Computed values

[DFT (r2SCAN)] Cu4Cd2Si2Te3Se5 (space group Cm): formation energy = -0.3 eV per atom